DFT results

formula, system, theory, remark, nuclear quadrupole coupling constant C_Q of ¹⁷O [MHz]
amorphous InGaZnO4, "O atom (bonded to 1 In, 1 Ga and 1 Zn; 3.84 Å from the defect) at interstitial H (charge +1; as a hydroxyl; nearest metals Zn at 2.3 Å, Zn at 2.3 Å, Zn at 2.6 Å, Zn at 2.6 Å and In at 2.8 Å)", HSE06 on r2SCAN geometries, "such values missed their lab check; a learned potential made the glass; the sign means little, as η is near 1", 4.65